Computed values

With transition-state theory on ωB97M-V//r2SCAN+rVV10, we obtain for the etch step (*Ge)(*GeH)(*Si)SiH + HCl(g) → (*Ge)(*GeH)(*Si)SiCl + H2(g) (HCl replacing H) on Si0.5Ge0.5(100)-(2×1) with its dimer atoms each bearing one H (at a site where one Si atom starts bonded to H at 1.49, Si at 2.36, Ge at 2.40, Ge at 2.45 Å, 1.22 nm² cell) (remark: r2SCAN+rVV10 missed its lab check on barriers; one random arrangement of the alloy) a common logarithm of the reaction frequency per free site in s⁻¹ at 25 °C, gas supplied at 1 Torr of -16.7, a common logarithm of the reaction frequency per free site in s⁻¹ at 250 °C, gas supplied at 1 Torr of -8.1, a common logarithm of the reaction frequency per free site in s⁻¹ at 600 °C, gas supplied at 1 Torr of -3.3, a base-10 logarithm of the forward rate constant in s⁻¹ at 25 °C, with the adsorbed state as the initial state of -10.2 and a base-10 logarithm of the forward rate constant in s⁻¹ at 250 °C, with the adsorbed state as the initial state of -0.6.
Calculations on the reaction SnH4(g) + H* → SnH3* + H2(g) (exchange with a surface group; the two bonds swap partners) at a surface Si atom that is rebonded to a step on H-passivated Si(001)-(2×1) with rebonded SB step edges (4.73 nm² cell) with transition-state theory on r2SCAN+rVV10 (remark: not checked against measurements; a lower path may exist) yield a log10 of the number of barrier crossings per second per free site from the gas at 1 Torr, 400 °C of -12.2, a log10 of the number of barrier crossings per second per free site from the gas at 1 Torr, 600 °C of -8.5, a log10 of the number of barrier crossings per second per free site from the gas at 1 Torr, 800 °C of -6.2, a log10 of the number of barrier crossings per second per free site from the gas at 1 Torr, 1000 °C of -4.6, a base-10 logarithm of the rate constant (s⁻¹) at 400 °C, with the adsorbed state as the initial state of -4.4 and a base-10 logarithm of the rate constant (s⁻¹) at 600 °C, with the adsorbed state as the initial state of -0.5.
Calculations on the reaction Ge2H6(g) + H* → GeH3* + GeH4(g) (exchange with a surface group; the molecule's Ge atom gives one of its own H atoms to the leaving group, and takes the surface's) at a surface Si atom on H-covered Si(001)-2×1, with one C atom just under the site (2.36 nm² cell) with transition-state theory on ωB97M-V//r2SCAN+rVV10 with a CCSD(T) cluster correction (remark: not checked against measurements) yield a log10 of the number of barrier crossings per second per free site from the gas at 1 Torr, 400 °C of -7.0, a log10 of the number of barrier crossings per second per free site from the gas at 1 Torr, 600 °C of -4.6, a log10 of the number of barrier crossings per second per free site from the gas at 1 Torr, 800 °C of -3.1, a log10 of the number of barrier crossings per second per free site from the gas at 1 Torr, 1000 °C of -2.0, a base-10 logarithm of the rate constant (s⁻¹) at 400 °C, with the adsorbed state as the initial state of 0.7 and a base-10 logarithm of the rate constant (s⁻¹) at 600 °C, with the adsorbed state as the initial state of 3.7.
Calculations on the etch step (*O)Si(OH)3 + H2O(g) → *OH + Si(OH)4(g) (H2O breaking the last Si-O back bond; once the site has reacted with 2 H2O) on (101)-oriented α-cristobalite SiO2 with 4.9 single surface silanol groups per square nanometer (1.63 nm² cell) with transition-state theory on rev-vdW-DF2//r2SCAN+rVV10 (remark: r2SCAN+rVV10 missed its lab check on barriers; a higher saddle may lie on the way) yield a decadic logarithm of the barrier-crossing frequency per vacant site in s⁻¹ from the gas at 1 Torr and 250 °C of -6.4, a decadic logarithm of the barrier-crossing frequency per vacant site in s⁻¹ from the gas at 1 Torr and 600 °C of -3.0, a log10 of the forward rate constant (s⁻¹) at 25 °C, starting from the adsorbed reactant of -13.1, a log10 of the forward rate constant (s⁻¹) at 250 °C, starting from the adsorbed reactant of -1.9 and a log10 of the forward rate constant (s⁻¹) at 600 °C, starting from the adsorbed reactant of 4.1.
With transition-state theory on HSE06-D3(BJ)//r2SCAN+rVV10 with a ωB97M-V cluster correction, we obtain for the reaction SiH2I2(g) → SiH2I* + I* (dissociative adsorption) at the two atoms of one dimer (bare Ge and bare Ge) on otherwise H-covered Ge(001) with a (2×1) reconstruction (2.56 nm² cell) (remark: r2SCAN+rVV10 missed its lab check on barriers) a log10 of the number of barrier crossings per second per free site from the gas at 1 Torr, 300 °C of 4.1, a log10 of the number of barrier crossings per second per free site from the gas at 1 Torr, 400 °C of 3.5, a log10 of the number of barrier crossings per second per free site from the gas at 1 Torr, 500 °C of 3.1, a base-10 logarithm of the rate constant (s⁻¹) at 300 °C, with the adsorbed state as the initial state of 9.5, a base-10 logarithm of the rate constant (s⁻¹) at 400 °C, with the adsorbed state as the initial state of 9.9 and a base-10 logarithm of the rate constant (s⁻¹) at 500 °C, with the adsorbed state as the initial state of 10.2.